First-principles data

Ir(111), with a quarter layer of O in fcc hollows (2×2), surface Ir atom (bonded to O and 9 Ir, and to Zn of the adsorbate; 1.2 Å below the adsorbate-free surface's top heavy atom; one of 3 alike) beside reacted ZnMe2 (split into CH3Zn (on Ir) and CH3 (on Ir)), coverage 0.98 per nm² / r2SCAN on r2SCAN+rVV10 geometries (remark: other products may be lower) / net Bader charge of the iridium atom in the ground state 0.12 e / Bader atomic charge q(Ir) in the core-hole final state, hole charge counted -0.03 e